{"formula": "clean monoclinic HfO2(-111) surface", "case": "one impact of a neutral 25 eV F atom, impacting along the normal, in-plane distances 0.80 Å from O (1.2 Å below the top) and 1.59 Å from Hf (1.2 Å below the top), at 0 K, when the force on the projectile peaks", "xc": "r2SCAN+rVV10 on r2SCAN geometries", "remark": "not checked against measurements; one trajectory, not a mean", "potential energy V (zero for the slab at rest with the projectile far away) [eV]": 9.33}
{"formula": "NbOI2-type monolayer NbOFCl oriented with F above and Cl below", "case": "in a form with the cell's two metals shifted opposite ways, on its own relaxed lattice", "xc": "r2SCAN+rVV10", "remark": "not checked against measurements", "E_rel (reference: polar structure) [meV per 8-atom cell]": -4.83}
{"formula": "Rh(EtCp)(CO)2 adsorbed on Rh(111) precovered with 7.6 O per nm²", "case": "surface cell area 1.57 nm²", "xc": "optB88-vdW//rev-vdW-DF2", "remark": "the same calculation in rev-vdW-DF2 missed its lab check on clean surfaces; the layer rearranges into a higher form than its reference, and a lower one may exist; it may split as it lands; the layer has a lower arrangement that the search missed; the search may have missed a lower arrangement of the layer", "change in adsorbate binding energy from the clean surface (positive = weakened, negative = strengthened) [eV]": 0.89}
{"formula": "GaAs", "case": "Au-for-Ga substitution (Au(Ga)), net spin moment: 1 μB for charge -1, 0 μB for charge -2", "xc": "r2SCAN", "remark": "from an extrapolated curve; such barriers missed their lab check, and real ones can be far lower", "classical barrier to hole trapping by the defect in charge state -2, from configuration-coordinate curves [eV]": 0.77}
{"formula": "MoN", "sg": "Pnma", "case": "La diffusing by the vacancy mechanism, on the Mo site, paired with a V_Mo, axes b < c < a", "xc": "r2SCAN", "remark": "this method missed its lab check; the perfect host can distort, which makes this less sure; a structure wasn't relaxed in its final electronic state", "E_a for diffusion at constant c_v [eV]": 1.57}
{"formula": "TiC", "sg": "Fm-3m", "case": "In migration by the interstitial mechanism", "xc": "PBEsol on r2SCAN geometries", "remark": "not checked against measurements", "barrier to long-range 3D migration [eV]": 4.89, "highest saddle-point energy along the In diffusion path relative to bulk In [eV]": 13.60, "relative energy of the true interstitial configuration, referenced to the most stable configuration with the atom on a host site [eV]": 3.89, "migration barrier for purely interstitial diffusion, without occupying a host lattice site [eV]": 1.13}
{"formula": "bilayer of a-Al2O3 on top of a-InGaZnO4", "case": "added N atom (bonded to 1 H at 1.03 Å, 1 Ga at 1.92 Å, 1 Zn at 2.02 Å and 2 Al at 2.08 to 2.20 Å; 0.3 Å into the amorphous InGaZnO4 from the interface) at N on O's site with added H (charge 0; 0.7 Å into the amorphous InGaZnO4 from the interface) in a stack", "xc": "HSE06", "remark": "one small model of the interface; includes a wider rearrangement of the stack", "nitrogen partial atomic charge (IAO scheme, ground state) [e]": -1.08}
{"formula": "gas-phase reaction Ta(CH3O)(CH3)2Cl2 + CH3OH → Ta(CH3O)2(CH3)Cl2 + CH4", "xc": "ωB97X-D3(BJ)", "ΔS_r(T = 298 K, P = 1 bar) [J/(mol K)]": -34.7, "reaction zero-point energy change ΔE_ZPE [kJ mol⁻¹]": 0.2}